Simulation summary

## trigonal TiMo2CN2 [P-3m1], lattice fixed to that of TiNb2CN2
PBEsol results
c-axis resistivity–mean free path product: 14.79 10⁻¹⁶ Ω m²